Task: estimate the DFT (r2SCAN) result for ScMg3Pd2 (Pmc21, No. 26).
Answer: real part ε1 of the complex permittivity for 633 nm light -12 and imaginary permittivity ε″ at 633 nm 15